Computed values

An isolated sheet of VCl₃ in R3̄, #148 (number of layers: 2) was studied in LDA, where its net spin moment equals 0.50 Bohr magnetons per atom.